DFT results

According to r²SCAN, B10 Ir1 La2 (#55) has a mean Bader charge (La) of 1.75 e, a mean Bader charge (Ir) of -0.58 e and a mean Bader charge (B) of -0.29 e.
At the r²SCAN level, B2 Sb1 Ti5 (#140) shows a hydrostatic bulk modulus of 139 GPa.